Computed values

1. hexagonal LaTiClF₆ in P6₃/mmc, no. 194: DFT-r2SCAN ΔH_f -3.8 eV per atom
2. hexagonal Ti₄In₂C₃ in P6₃/mmc, no. 194: r²SCAN+rVV10 volume 14 Å^3/atom
3. SD-Li₂PO₂N(100) surface: DFT-r2SCAN E_vac − E_VBM 5.3 eV
4. tetragonal Pd₅ZnSe in P4/mmm, no. 123: DFT-r2SCAN shear elastic modulus 52 GPa, Young's modulus 140 GPa
5. rhombohedral calcium hafnium oxide in R3̄, no. 148: DFT-HSE06 computed minimum direct band gap 6.76 eV
6. orthorhombic Bi₃MnGe₂O₁₁ in Pnnn, no. 48: DFT-r2SCAN ΔH_f -1.6 eV per atom
7. Ca4SnSe2S3 in Cmcm, interstitial H: the study of a defect (r²SCAN+rVV10, against HSE06's band edges) formation energy of the defect with the Fermi level at mid-gap, under growth conditions that favour it 0.80 eV
8. monoclinic RbF·H₂O in Cm, no. 8: DFT-HSE06 computed electronic band gap 7.4 eV
9. Sr3Sn2Se5 in C2: DFT-HSE06 computed minimum direct band gap 2.00 eV, computed E_g (with SOC) 1.85 eV
10. monoclinic Ca₄In₇RhO₁₆ in Pm, no. 6: DFT-r2SCAN magnetization M 0.0 μB/atom
11. Ca7Cu8MgO16 in P-4m2: DFT-HSE06 maximum atomic magnetic moment μ_max 0.65 Bohr magnetons, magnetization 0.00 T
12. hexagonal Hf₂CN(101̄0) surface in P6₃/mmc, no. 194: DFT-r2SCAN workfunction 3.2 eV
13. orthorhombic LiBi₃O₈ in Immm, no. 71: r²SCAN+rVV10 ΔH_f -1.1 eV per atom
14. LiIrSi2O6 in C2/c: TASK computed smallest vertical gap minus fundamental gap at the TASK level 0.01 eV
15. tetragonal Ba₃Sr₂Sc₄NbO₁₃ in P4/mmm, no. 123: DFT-PBEsol bulk modulus K 131 GPa
16. trigonal ScGeSe₃ in P3̄1m, no. 162: r²SCAN+rVV10 density ρ 4.71 g/cm3, E_coh 4.39 eV per atom
17. Heusler ScPd2Sn in Fm-3m, (110) surface: RPBE E_ad of C using RPBE 2.57 eV, E_ads of CH₃ (RPBE) 0.85 eV, DFT-RPBE adsorption energy of atomic carbon minus that of CH₃ 1.72 eV
18. orthorhombic CuPt₃O₄ in Pmmm, no. 47: DFT-r2SCAN bulk modulus K 191 GPa
19. trigonal magnesium hexafluorostannate in P3̄1c, no. 163: r²SCAN+rVV10 conduction-band density of states effective mass 0.63 m_0, DOS effective mass m_d* for holes 24.34 m_0, smallest vertical gap to the next band up among states near the conduction band edge 1.09 eV, minimum directional electron effective mass 0.62 m_0, effective electron mass m_n* in the direction of largest mass 0.65 m_0, magnitude of the exchange splitting of the conduction band edge 0.00 eV
20. K2CdO2 in C2/c: G₀W₀@r²SCAN (with r²SCAN's spin-orbit coupling added) computed lowest direct energy gap at the G0W0 level including spin–orbit interaction 3.23 eV, computed minimum direct gap minus fundamental gap from G0W0 with spin-orbit coupling 0.03 eV
21. tetragonal Sc₂TiN₃(001) surface in I4/mmm, no. 139: DFT-r2SCAN γ_surf 1.3 J/m²
22. rhombohedral TiTaC₂(101̄4) surface in R3̄m, no. 166, slab: large: learned potential, on a structure that it relaxed and DFT didn't MLIP adsorption energy of H (MLIP-relaxed structure, no DFT relaxation) 0.11 eV, MLIP adsorption energy of S (MLIP-relaxed structure, no DFT relaxation) -0.85 eV, ΔΔE_ads(H − S) with both relaxation and energies from a machine-learning interatomic potential and no DFT relaxation 0.97 eV
23. monoclinic MgBe₄TeSe₄ in Cc, no. 9: r²SCAN+rVV10 ΔH_f -0.9 eV per atom
24. CsTlI4 in P21/c: r²SCAN+rVV10 computed electronic band gap 1.4 eV
25. rhombohedral Fe₅Al₈(101̄13) surface in R3̄m, no. 166, slab: large: DFT-r2SCAN E_ads(F) from r2SCAN -1.59 eV
26. Cu2Mg13O16 in C2/m: r²SCANh computed electronic band gap 2.1 eV
27. monoclinic TaWB₂(112) surface in C2/m, no. 12: DFT-r2SCAN (remark: on (112), next to B, Ta and W) r2SCAN energy of N₂ fragments coadsorbed on neighboring sites -2.03 eV
28. monoclinic Zr₄WC₅ in C2/m, no. 12: DFT-r2SCAN shear elastic modulus 191 GPa, Young's modulus 460 GPa
29. monoclinic PdAlF₅(001) surface in C2/c, no. 15: DFT-r2SCAN adsorption energy of CO calculated with this run's functional -1.06 eV, adsorbate bond length d(CO) 1.124 angstrom
30. rhombohedral Ni₃Al₂Te in R3̄m, no. 166: DFT-r2SCAN shear elastic modulus 55 GPa, Young's modulus 145 GPa
31. rhombohedral Zr₂TiVN₄ in R3̄m, no. 166, compare: mixture: RPBE against the same mixture relaxed again E_RPBE(compound) − E_RPBE(competing-phase mixture) 90 meV atom⁻¹
32. SrCaCuH5 in Ama2: r²SCAN+rVV10 volume 12 Å^3/atom